phonons at Γ and the response to a field (r2SCAN) predicts that tetragonal KNaNb₂N₄ [I4̄] (temperature: 300, bands: hse06, carriers: holes, doping: 19) has a total (electronic + ionic) dielectric constant passed to AMSET of 14.8 and an effective polar optical phonon energy of 56 meV.

DFT-r2SCAN predicts that CaPd2Si2 [I4/mmm] has a compression modulus of 114 GPa.